We ran PBE+D3(BJ) on rhombohedral rubidium lanthanum oxide RbLaO2 (No. 166) (remark: doubtful: it includes the strain energy of another functional's geometry) and found that its formation energy per atom is -2.72 eV per atom.
When monoclinic ordered TiSi0.5Ge0.5 (No. 11) is calculated with DFT (PBEsol), the formation energy per atom is -0.76 eV per atom.
When monoclinic ordered InP0.5As0.5 (No. 8) is calculated with DFT (PBEsol) (remark: doubtful: it includes the strain energy of another functional's geometry), the formation energy per atom is -0.20 eV per atom.
We ran DFT (PBE) on CdMgZn2O4 (Pm) (remark: doubtful: it includes the strain energy of another functional's geometry) and found that its formation energy per atom is -1.59 eV per atom.